Computed values

LDA predicts that monoclinic Co2P2O7 [C2/m] (up-up-down magnetic order) has a magnetic moment per atom of 0.18 μB/atom. Measurements on Fe3N (P6322) find a saturation moment per atom of 1.51 μB (average per Fe atom). HSE06 predicts that ε-Fe3N (parallel (FM) spin order) has a magnetic moment per atom of 2.26 μB/atom.